Simulation summary

hybrid DFT (HSE06) gives a vacancy of Ga in InGaZnO4 (space group P2/m) (Ga and Zn ordered in rows, charge 0, spin 1/2, about C1 symmetry, nucleus: Ga with 4 O at 1.78 to 1.89 Å, 4.01 Å from the atom with the most spin) (remark: the state is in doubt; the isotropic part lacks core polarization) a principal value of A(⁶⁹Ga) closest to zero of -4.35 MHz, a ⁶⁹Ga A-tensor eigenvalue of intermediate magnitude of -5.66 MHz and a largest-magnitude principal value of the ⁶⁹Ga hyperfine tensor of -5.71 MHz.

hybrid DFT (HSE06) gives W_Ga in β-gallium oxide (space group C2/m) (charge +2, spin 1/2, on the Ga site with 6 O at a mean 2.00 Å, about Cs symmetry, nucleus: Ga with 6 O at 1.90 to 2.12 Å, 3.14 Å from the atom with the most spin, mean of 2 alike) (remark: the isotropic part lacks core polarization) a principal value of A(⁶⁹Ga) closest to zero of 188 MHz, a ⁶⁹Ga A-tensor eigenvalue of intermediate magnitude of 188 MHz and a largest-magnitude principal value of the ⁶⁹Ga hyperfine tensor of 200 MHz.

hybrid DFT (HSE06) gives Ga on N's site in wurtzite GaN (space group P63mc) (charge +2, spin 1, about C3v symmetry, nucleus: Ga with 3 N at 1.90 to 1.92 Å and 1 Ga at 2.37 Å, 2.37 Å from the atom with the most spin, mean of 3 alike) (remark: the isotropic part lacks core polarization) a principal value of A(⁶⁹Ga) closest to zero of 78.5 MHz, a ⁶⁹Ga A-tensor eigenvalue of intermediate magnitude of 79.4 MHz and a largest-magnitude principal value of the ⁶⁹Ga hyperfine tensor of 176 MHz.

hybrid DFT (HSE06) predicts that V_Ga-H_i in gallium arsenide (charge -1, spin 1/2, about Cs symmetry, nucleus: Ga with 4 As at 2.46 to 2.49 Å, 2.47 Å from the atom with the most spin, mean of 2 alike) (remark: probably depends on the cell's size; the isotropic part lacks core polarization) has a principal value of A(⁶⁹Ga) closest to zero of -1.25 MHz, a ⁶⁹Ga A-tensor eigenvalue of intermediate magnitude of 1.31 MHz and a largest-magnitude principal value of the ⁶⁹Ga hyperfine tensor of 30.7 MHz.